We ran r²SCAN0 on Tm$_{2}$ZrO$_{5}$ [C2/m, #12] and found that its volume is 15.0 A^3/atom. When Ti3GeO [Cmcm] is calculated with r²SCAN, the shear modulus of elasticity is 86 GPa and the elastic modulus (E) is 223 GPa. When RbInP [C2/m, #12] is calculated with r²SCAN+rVV10, the crystal density is 4.50 g cm⁻³, the E$_{hull}$ (compound itself excluded from the hull) is -102 meV/atom and the atomization energy per atom is 2.88 eV/atom. We ran Boltzmann equation in r²SCAN+rVV10 on LaCo$_{4}$Sn$_{3}$Sb$_{9}$ [P1, #1] and found that its Wigner coherence term as a fraction of the total lattice thermal conductivity at 300 K (r2SCAN, Boltzmann transport) is 3.87 %, its lattice thermal conductivity anisotropy ratio κ$_{max}$/κ$_{min}$ at 300 K (BTE, r2SCAN) is 1.10, its smallest eigenvalue of the κ$_{L}$ tensor at 300 K (r2SCAN-BTE) is 3.97 W m-1 K-1, its r2SCAN BTE mode-averaged phonon linewidth normalized by frequency at 300 K is 0.73 % and its κ$_{l}$,avg (300 K, phonon BTE, r2SCAN) is 4.17 W m-1 K-1. When Y$_{5}$Si$_{2}$Sb$_{2}$ [Cmce, #64] is calculated with r²SCAN, the formation energy is -1.08 eV/atom. We ran r²SCAN on NpMn$_{2}$ [Fd-3m, #227] and found that its energy width of the hyperbolic regime is 0.00 eV, its chroma is 10, its CIELAB L* is 84, its CIELAB red–green component is 5, its CIELAB b* is 9 and its minimum plasma frequency over polarization directions is 2.87 eV. When the (21-30) surface of PdPb [P63/mmc] is calculated with r²SCAN, the work function φ is 4.21 eV. When YTa2N4 [Cmcm] is calculated with r²SCAN, the crystal density is 10.30 g cm⁻³, the E$_{hull}$ (compound itself excluded from the hull) is -86 meV/atom, the atomization energy per atom is 7.17 eV/atom and the electronic DOS g(E$_{F}$) is 0.16 per eV per atom. We ran HSE06+D3 on CdZnIn$_{4}$Sn$_{2}$As$_{8}$ [P-42m, #111] and found that its calculated band gap E$_{g}$ is 0.61 eV. When Hf$_{4}$Zr$_{6}$Rh$_{9}$AuSn$_{2}$Bi$_{8}$ [P-4, #81] is calculated with r²SCAN, the shear modulus of elasticity is 57 GPa and the elastic modulus (E) is 150 GPa. We ran r²SCAN on MgAl$_{2}$SiO$_{6}$(10-17) [R3, #146] (remark: may be polar) and found that its γ$_{surf}$ is 1.97 J/m^2. We ran HSE on KBaPb2Hf2TiTaS12 [P-1] and found that its calculated band gap E$_{g}$ is 1.56 eV.